Computed values

GGA-PBEsol predicts that a single Ir adatom on α-cristobalite SiO2(101) with 4.9 Si-H per nm² (surface reaction allowed) (remark: the same calculation in r2SCAN+rVV10 missed its lab check; may include a change of the surface itself; it reacts with the surface, and a lower structure may well be missing) has an energy released on adsorbing a free atom from vacuum (positive if exothermic) of 4.14 eV.

rev-vdW-DF2 gives a single Mo adatom on bare Si0.5Ge0.5(100), with buckled dimers (p(2×2)) (adsorbed without reacting with the surface) (remark: the same calculation in r2SCAN+rVV10 missed its lab check; may include a change of the surface itself; rests on an intact structure that is metastable against reacting with the surface) an energy released on adsorbing a free atom from vacuum (positive if exothermic) of 4.48 eV.

r2SCAN+rVV10 predicts that a single Co adatom on the Cu(111) surface (adsorbed without reacting with the surface) (remark: this method missed its lab check) has an energy released on adsorbing a free atom from vacuum (positive if exothermic) of 3.14 eV.

r2SCAN+rVV10 predicts that a single Co adatom on Si(100)-(2×1), with one NH2 and one H on each dimer, and every NH2 on the same side of the row (surface reaction allowed) (remark: this method missed its lab check; an atom lies within the surface; it reacts with the surface, and a lower structure may well be missing) has an energy released on adsorbing a free atom from vacuum (positive if exothermic) of 3.73 eV.

GGA-PBEsol gives a single Ir adatom on Ti(0001) (unreacted with the surface) (remark: the same calculation in r2SCAN+rVV10 missed its lab check; includes a change of the slab's own moment; the program warned about an electronic state; the slab's magnetism may be an artefact) an energy released on adsorbing a free atom from vacuum (positive if exothermic) of 9.24 eV.

RPBE gives a lone In ad-atom directly on ZrN(100), with no layer in between (adsorbed without reacting with the surface) (remark: the same calculation in r2SCAN+rVV10 missed its lab check) an energy released on adsorbing a free atom from vacuum (positive if exothermic) of 1.61 eV.

GGA-PBEsol gives a lone Mo ad-atom directly on AlN(10-10), with no layer in between (adsorbed without reacting with the surface) (remark: the same calculation in r2SCAN+rVV10 missed its lab check) an energy released on adsorbing a free atom from vacuum (positive if exothermic) of 2.94 eV.

GGA-PBEsol predicts that a single Mo adatom on bare TiN(100) (unreacted with the surface) (remark: the same calculation in r2SCAN+rVV10 missed its lab check) has an energy released on adsorbing a free atom from vacuum (positive if exothermic) of 2.89 eV.

rev-vdW-DF2 predicts that a lone Al ad-atom directly on MgO(100), with no layer in between (adsorbed without reacting with the surface) (remark: the same calculation in r2SCAN+rVV10 missed its lab check) has an energy released on adsorbing a free atom from vacuum (positive if exothermic) of 1.24 eV.

r2SCAN+rVV10 gives a single Ir adatom on hydroxylated α-Al2O3(0001), with 15.3 bridging OH per nm² (unreacted with the surface) (remark: this method missed its lab check) an energy released on adsorbing a free atom from vacuum (positive if exothermic) of 1.40 eV.

r2SCAN+rVV10 predicts that an isolated Ru atom adsorbed on the basal plane of single-layer 1T-HfS2 (adsorbed without reacting with the surface) (remark: this method missed its lab check) has an energy released on adsorbing a free atom from vacuum (positive if exothermic) of 4.53 eV.

r2SCAN+rVV10 gives one Bi adatom on a bare (010)-oriented NiSi surface (Pnma cell with its shortest axis along b) (surface reaction allowed) (remark: this method missed its lab check; may include a change of the surface itself; it reacts with the surface, and a lower structure may well be missing; the thin slab distorts; the surface is metastable, as it has a lower form) an energy released on adsorbing a free atom from vacuum (positive if exothermic) of 3.47 eV.

r2SCAN+rVV10 predicts that a single Ni adatom on bare tetragonal W2N(001), of the β-Mo2N type (unreacted with the surface) (remark: this method missed its lab check; rests on an intact structure that is metastable against reacting with the surface; the slab's magnetism may be an artefact; the surface is metastable, as it has a lower form) has an energy released on adsorbing a free atom from vacuum (positive if exothermic) of 4.50 eV.

GGA-PBEsol gives a single Rh atom adsorbed on the bare Ta-terminated θ-TaN(0001) surface (adsorbed without reacting with the surface) (remark: the same calculation in r2SCAN+rVV10 missed its lab check) an energy released on adsorbing a free atom from vacuum (positive if exothermic) of 7.53 eV.

HSE06+D3(BJ)//r2SCAN+rVV10 predicts that a single Ru adatom on monolayer WSe2 (adsorbed without reacting with the surface) (remark: the same calculation in r2SCAN+rVV10 missed its lab check) has an energy released on adsorbing a free atom from vacuum (positive if exothermic) of 2.15 eV.

r2SCAN+rVV10 gives a lone Co ad-atom directly on GaAs(110), with no layer in between (surface reaction allowed) (remark: this method missed its lab check; it reacts with the surface, and a lower structure may well be missing) an energy released on adsorbing a free atom from vacuum (positive if exothermic) of 3.09 eV.